First-principles data

formula & system & functional & remark & result \\
\hline
amorphous HfO$_2$ surface bearing 6.7 OH groups per nm² & reaction [C4H9S]* + HfI4 → I* + [C4H9S]HfI3 at a full inhibitor layer of butanethiol (bound by BuSH + OH* → C4H9S* + H2O; 3.3 per nm²), less one molecule per cell,, 1.19 nm² cell, gas at 10 Pa & transition-state theory on optB88-vdW//r2SCAN+rVV10 & not checked against measurements; from a constrained structure, not a true saddle; in the adsorbed product the ligand only bridges to the surface; one patch of a glass that a learned potential made; with estimated vibrations & base-10 logarithm of the per-site net rate in s⁻¹ at 150 °C, assuming no competing reactions -1.6; base-10 logarithm of the per-site net rate in s⁻¹ at 250 °C, assuming no competing reactions 2.0; base-10 logarithm of the per-site net rate in s⁻¹ at 350 °C, assuming no competing reactions 3.0 \\
ZrGa2-type Al$_2$Ti & with the a axis shorter than b & r2SCAN + Boltzmann transport & this method missed its lab check & phonon-limited electrical resistivity along a at 295 K 11.9 uOhm cm; b-axis phonon-limited resistivity at 295 K 16.7 uOhm cm; phonon-limited electrical resistivity along c at 295 K 22.0 uOhm cm; directionally averaged electron-phonon resistivity at 295 K 15.9 uOhm cm \\